With HSE06 ΔSCF on r2SCAN geometries, we obtain for an O atom (neighbours Ga at 1.83 Å (which has 4 O), In at 2.09 Å (5 O), In at 2.19 Å (5 O)) in low-density amorphous structure of InGaZnO4 at 5.24 grams per cubic centimetre (no defects, quench #4) (remark: not checked against measurements; a learned potential made the glass) a core-level O 1s binding-energy shift (relative to its element's mean in the defect-free film) of -0.04 eV.